First-principles data

[DFT-r2SCAN] CaSc₂O₄ (calcium scandate) (Fd-3m), substrate: GaN(0001): in-plane strain for the best simple epitaxial match to (0001)-oriented GaN = 0.7 %, misfit strain for the best symmetry-preserving match to GaN(0001) = 0.7 %, misfit strain ε on the GaN(0001) substrate (optimal simple match with symmetry preserved) = 0.7 %, minimum matching area on GaN(0001) within 2% lattice mismatch = 35 Å²